Simulation summary

Compound  System  Method  Remark  Result
splitting of RhCl(PF3)2* into RhCl(PF3)* and PF3* on the (211) face of rhodium with preadsorbed boron at 11.2 × 10¹⁴ cm⁻²  1.78 nm² surface supercell  optB88-vdW//rev-vdW-DF2  the same calculation in rev-vdW-DF2 missed its lab check on clean surfaces' barriers; the surface itself rearranges; a bond is so stretched that an adsorbate may be little more than its pieces; it may split as it lands  activation barrier from the adsorbed reactant 0.09 eV
gaseous Zn(SMe)2  name: bis(methanethiolato)zinc  binary-encounter-Bethe (BEB) theory on G0W0 levels//ωB97X-D3(BJ)  not checked against measurements  total electron-impact ionization cross section at 10 eV 0.387 Å²; total electron-impact ionization cross section at 12 eV 1.64 Å²; total electron-impact ionization cross section at 15 eV 3.80 Å²; total electron-impact ionization cross section at 20 eV 7.70 Å²; total electron-impact ionization cross section at 30 eV 13.0 Å²; total electron-impact ionization cross section at 50 eV 16.9 Å²